1. 4H-SiC, pair made of an O interstitial defect and Si-site Mg (Oᵢ–Mg_Si), 4H polytype, charge 0, on the C site with 4 Si at 1.88 to 1.90 Å and the Si site with 4 C at 1.88 to 1.89 Å, atom: O with 1 C at 1.32 Å, 1 Si at 1.67 Å and 1 Mg at 1.97 Å, part of the defect: r²SCAN ΔSCF (remark: such values missed their lab check) initial-state term of ΔE_B(O 1s) (reference: O on the C site, defect charge +2) -1.65 eV
2. wurtzite ZnO [P63mc], Te on O's site, net spin 1 μB at charge +1 and 0 μB at charge 0: r²SCAN + one-dimensional multiphonon theory with HSE06 coupling (remark: other routes probably dominate; such values missed their lab check badly, and real capture can be far faster) electron trapping cross-section at 300 K, direct multiphonon mechanism, trap charge +1 before capture 3.7e-18 cm²